Formula, Space group, System, Functional, Remark, Result
CCCC_ad → 2 C2_ad on Mo(110), -, -, harmonic transition-state theory on RPBE//rev-vdW-DF2, -, "log₁₀ of the forward rate constant kf (s⁻¹) at 200 °C 7.1; log₁₀ of the forward rate constant kf (s⁻¹) at 300 °C 8.1; log₁₀ of the forward rate constant kf (s⁻¹) at 400 °C 8.9; log10 of the reverse rate constant in s⁻¹ at 300 °C, per site at unit coverages -0.4"
"Lu-doped layered hexagonal GaN (8.33% of cation sites, layers held flat)", -, "clamped to the wurtzite phase's (0001) plane at -2% biaxial strain, one quasi-random Ga44Lu4N48 cell", r2SCAN+rVV10, not checked against measurements, energy relative to the wurtzite film 613.8 meV per formula unit
a-In–Ga–Zn–O with cation ratio In:Ga:Zn = 2:1:1, -, "O atom (bonded to 3 In; to 4 In without the defect; 2.21 Å from the defect) at an O vacancy (charge +2; the missing O was bonded to 2 In and 1 Ga; nearest metals In at 2.3 Å, Ga at 2.4 Å, In at 2.4 Å, In at 2.7 Å and Ga at 3.5 Å)", r²SCAN, such values missed their lab check; a learned potential made the glass; includes a lasting rearrangement of the glass, nuclear quadrupole coupling constant C_Q of ¹⁷O 6.11 MHz; EFG asymmetry parameter η 0.16
gas-phase electron-impact dissociative ionization As(SiH₃)₃ + e⁻ → SiH₃⁺ + As(SiH₃)₂ + 2e⁻, -, -, r2SCAN-D4//ωB97X-D3(BJ), not checked against measurements, 0 K thermochemical limit for the reaction 11.05 eV
Al₃Ni₅, "Cmmm, No. 65", "0.2 at.% excess Al, with the a axis shorter than b", RPBE + transition-state theory with r2SCAN vibrations, the same calculation in r2SCAN missed its lab check on diffusion in compounds; a lower path may exist, "Ea(Df.u., ∥ b, 300 °C) for net transport of whole formula units, non-tracer 2.71 eV; base-10 logarithm of the formula-unit diffusion coefficient for net, non-tracer transport along [010], in cm²/s, at 100 °C -39.3; base-10 logarithm of the formula-unit diffusion coefficient for net, non-tracer transport along [010], in cm²/s, at 300 °C -26.5; base-10 logarithm of the formula-unit diffusion coefficient for net, non-tracer transport along [010], in cm²/s, at 400 °C -22.9"
monoclinic HfO2, P21/c, "interstitial Li, charge 0, spin 1/2, about C1 symmetry, nucleus: Hf with 7 O at 2.05 to 2.23 Å, 3.3 Å from the atom with the most spin", PBEsol on HSE06 geometries, "hardly checked against measurements for such a metal; this charge is never the stable one; the orbital term is left out, and may be large; the isotropic part lacks core polarization", isotropic hyperfine coupling constant of ¹⁷⁷Hf 17.3 MHz; dipolar ¹⁷⁷Hf hyperfine coupling constant T (A∥ = a_iso + 2T) -1.05 MHz
"SeBr₃⁺ + Br dissociation channel of the isolated, rearranged SeBr₄⁺ ion", -, -, ωB97M-V//ωB97X-D3(BJ), not checked against measurements, D(0 K) 0.51 eV
a-In–Ga–Zn–O with cation ratio In:Ga:Zn = 4:2:3, -, "In atom (with a share of the trapped electrons; neighbours O at 2.10, 2.18, 2.21 and 2.37 Å; nearest metal Ga at 3.13 Å; 1.67 Å from the defect) at an O vacancy (charge 0; the missing O was bonded to 2 In, 1 Ga and 1 Zn; nearest metals In at 1.7 Å, Zn at 1.9 Å, In at 2.5 Å, Ga at 2.6 Å and Zn at 3.5 Å)", r²SCAN, not checked against measurements; a learned potential made the glass; it may ionize in a larger cell; with the core hole its sign may differ, "initial-state In 1s binding energy relative to the average for indium in the defect-free film 0.17 eV; initial-state contribution to the In 1s binding energy shift, referenced to the same atom with no defect present 0.12 eV"